{"formula": "CrAu3", "sg": "Pm-3m, #221", "xc": "r2SCAN meta-GGA", "volume [Å³/atom]": 17.1}